Calculated properties

We ran HSE06 ΔSCF on r2SCAN geometries on an O atom (neighbours Zn at 1.91 Å (which has 4 O), Zn at 1.93 Å (5 O), In at 2.10 Å (5 O); 3.64 Å from the defect) at an O vacancy holding one H (charge +1; as H on metal; the missing O was bonded to 2 In, 1 Ga and 1 Zn; nearest metals In at 2.1 Å, Zn at 2.2 Å, Ga at 2.2 Å, In at 2.8 Å and Ga at 3.3 Å) in amorphous InGaZnO$_{4}$ quenched at 3 K/ps (remark: not checked against measurements; a learned potential made the glass; includes a lasting rearrangement of the glass; without the cell's charged background, about 0.2 eV higher per unit of positive charge) and found that its O 1s core-level binding energy shift relative to the O average in the defect-free film is -1.25 eV.